Computed values

iron boride FeB4 (No. 194), Al at the B position (Al_B) (7-fold site), 1 in 32 | r2SCAN meta-GGA | electronic DOS in a window of about ±0.4 eV centered on the Fermi energy 0.238 states/eV per atom | electron spin polarization in an energy window around EF -15.47 %
titanium niobium molybdenum carbide Ti6NbMoC4 (No. 160), neutral missing C atom (V_C) (next to 1 Mo, 1 Nb and 4 Ti), 24-atom cell | HSE06 hybrid DFT | electronic DOS in a window of about ±0.4 eV centered on the Fermi energy 0.511 states/eV per atom
hafnium nickel silicide Hf4NiSi (No. 124), (101) facet, 8.0 Å film | r2SCAN meta-GGA | WF 3.63 eV
magnesium tin cobalt fluoride MgSnCoF6 (No. 149), (11-20) facet, 5.3 Å film | GGA-PBEsol | electron affinity (EA) 4.63 eV
CsMnF4 (P4/n), Cd substituting for Mn, 1 in 4 | TM | net spin magnetization integrated over the cell 11 Bohr magnetons | maximum atom-resolved spin moment 3.560 Bohr magnetons
lanthanum palladium silicide LaPdSi (No. 109), (110) facet, 12.0 Å film | GGA-PBEsol | electronic DOS in a window of about ±0.2 eV centered on the Fermi energy 0.566 states/eV per atom
Ba3Ru2O7 (I4/mmm), neutral Ba vacancy (9-fold site), 24-atom cell, from the pure elements | HSE06 hybrid DFT (remark: doubtful: it includes the strain energy of another functional's geometry) | E_f 5.46 eV
CoScBN (No. 129), (100) facet, 4.9 Å film | r2SCAN meta-GGA | WF 4.06 eV
CaC2N2S2 (No. 15), Y at the Ca position (Y_Ca), 12.5% Y | WC | net spin magnetization integrated over the cell 1 Bohr magnetons | maximum atom-resolved spin moment 0.129 Bohr magnetons
ordered Zr0.25Ti0.75Se2 (No. 166), 2D form, 1 layer | DFT-LDA | calculated energy band gap 0.00 eV
ordered Hf0.75Zr0.25Co (No. 166), neutral missing Hf atom (V_Hf) (site 1 of 2), 32-atom cell | PBEsol+DMFT | largest persistent d-electron local moment in the paramagnet 0.588 Bohr magnetons | largest equal-time local magnetic moment of any d shell 1.528 Bohr magnetons
Ca-Mg-Ga compound Ca6MgGa (No. 12), Li at the Ga position (Li_Ga), 1 in 4 | r2SCAN meta-GGA | electronic DOS in a window of about ±0.4 eV centered on the Fermi energy 0.849 states/eV per atom
AlCu2Mn Heusler alloy | r2SCAN meta-GGA | magnetization M 0.92 μ_B/atom [observed: saturation moment per atom = 1.03 μB (L2_1)]
Cd3Hg3S2Se4 (P1) | SCAN+rVV10 (remark: doubtful: it includes the strain energy of another functional's geometry) | ΔEf -0.44 eV/atom
ζ′-SnAu5, Mo at the Sn position (Mo_Sn), 1 in 4 | r2SCAN meta-GGA | lattice constant a 5.075 Å | cell parameter along the c axis 14.58 Å | avg. dopant–NN distance (12 neighbors) 2.876 Å | change in average atomic volume -1.691 %
ordered CaSn0.5Ge0.5Se2 (No. 10), neutral missing Sn atom (V_Sn), 32-atom cell, from the pure elements | r2SCAN meta-GGA | E_f 1.11 eV
Sr-Ca-Zn compound SrCa2Zn3 (No. 123), (110) facet, 7.8 Å film | vdW-DF3-opt2 | electronic DOS in a window of about ±0.2 eV centered on the Fermi energy 0.899 states/eV per atom
Ti3VWC5 (R3m), B substituting for C (site 4 of 5), 1 in 20 | r2SCAN meta-GGA | electronic DOS in a window of about ±0.4 eV centered on the Fermi energy 0.329 states/eV per atom
Sr-In-Bi compound Sr2In3Bi2 (No. 12), (100) facet, 11.2 Å film | HSE06 hybrid DFT | WF 3.62 eV
FeSbSe (P21/c), (010) surface, 12.1 Å film | HISS | calculated Eg^dir 1.392 eV
Co-Al compound CoAl5 (No. 140), neutral Al-on-Co antisite defect (Al_Co), 24-atom cell | HSE06 hybrid DFT | electronic DOS in a window of about ±0.4 eV centered on the Fermi energy 0.278 states/eV per atom
palladium silicide Pd3Si4 (No. 12) | GGA-PBEsol | electronic DOS in a window of about ±0.4 eV centered on the Fermi energy 0.318 states/eV per atom
GaV2C MAX phase, (11-20) facet, 5.8 Å film | GAM | WF 3.80 eV
zirconium nickel antimonide Zr5NiSb3 (No. 193), Au at the Ni position (Au_Ni), 1 in 4 | r2SCAN+rVV10 | electronic DOS in a window of about ±0.4 eV centered on the Fermi energy 0.591 states/eV per atom
Ti-Co-Ir compound Ti4Co5Ir3 (No. 6) | DFT-LDA (remark: doubtful: it includes the strain energy of another functional's geometry) | enthalpy of mixing ΔH_mix from the Pnma end members TiIr2 and TiCo2 -0.595 meV/atom
Zr-Pd-Al compound ZrPd2Al5 (No. 139), (100) facet, 8.2 Å film | HSE06 hybrid DFT | WF 4.55 eV
calcium tin sulfide CaSn3S4 (No. 65), P at the S position (P_S) (next to 2 Ca and 4 Sn), 1 in 16 | GGA-PBEsol | substitution energy 1.41 eV
ScAlGe, (100) film, about 8 Å thick (on the ordered crystal's own axes), with Ga for the outermost Al | GGA-PBEsol | electronic DOS in a window of about ±0.2 eV centered on the Fermi energy 0.511 states/eV per atom
monoclinic WZnO4, Ca at the Zn position (Ca_Zn), 1 in 4 | N12 (remark: doubtful: it includes the strain energy of another functional's geometry) | substitution energy -3.54 eV
Y5Ru2O12 (C2/m), Rh substituting for Ru, 1 in 4 | r2SCAN meta-GGA | substitution energy 1.26 eV
Zr4Ir4FeCoNi2Al4 (I-42m) | GGA-PBEsol | calculated energy band gap 0.00 eV
PdAs2O6 (P-31m) | r2SCAN meta-GGA | electronic DOS in a window of about ±0.2 eV centered on the Fermi energy 0.442 states/eV per atom